DFT results

1. Ir$_2$Ti (space group #141): DFT (r2SCAN) volume 14.5 Å³/atom